Simulation summary

PBEsol ΔSCF on r2SCAN+rVV10 geometries run on (001) facet of monoclinic-phase HfO2, fluorinated to 7.6 bridging F per nm², F atom (bonded to C; F-C 1.37 Å; one of 3 alike) of intact adsorbed hexafluoroacetylacetone (enol), coverage 0.95 per nm² (remark: not checked against measurements; one of several forms of this termination; the surface is metastable, as it has a lower form; at best metastable, as a reacted form is lower) finished: core-level F 1s binding-energy shift (relative to F bonded to C in gaseous Hhfac, F-C 1.35 Å) = -1.48 eV